Simulation summary

According to r²SCAN and r²SCAN+rVV10, KSmSe2 (R-3m) has an ε_inf of 5.11, a lattice contribution to the permittivity ε_latt of 6.91, an index of refraction of 2.26, a refractive index anisotropy (Δn) of 0.325, a below-gap reflectance of 0.149 and an electronic polarizability α_e of 16.4 Å³ per formula unit.